## CH2CHC adsorbed on Si-terminated C54-TiSi2(111)
rev-vdW-DF2 results
remark: this method missed its lab check
formation energy relative to CH₄(g) and H₂(g): 3.33 eV

## CuAu-I Ga₀.₅Al₀.₅As, Ta(Al), an ordered alloy
HSE06 results
remark: spin-orbit coupling matters here, and is left out; less sure for a partly filled d or f shell
(0/1+) donor level above the valence band: 0.83 eV
(0/1+) donor level below the conduction band: 1.02 eV

## indium gallium zinc oxide (InGaZnO₄) (P2/m, monoclinic), V(Zn), Ga and Zn ordered in rows, charge -1, spin 1/2, about Cs symmetry, nucleus: Ga with 5 O at 1.85 to 2.18 Å, 4.46 Å from the atom with the most spin, mean of 2 alike
DD-PBE0 on HSE06 geometries results
remark: this charge is never the stable one
⁶⁹Ga quadrupole coupling constant: 15.2 MHz
spin density integrated over the atom's Voronoi cell: 0.000 electrons

## substitutional W atom in the top layer of Ir(111)
rev-vdW-DF2 results
remark: this method missed its lab check on pure metals
W_Ir defect formation energy with chemical potentials from solid W and solid Ir: -0.79 eV
energy change on moving the impurity to this site from an equivalent site 4.4 Å below the surface: 0.48 eV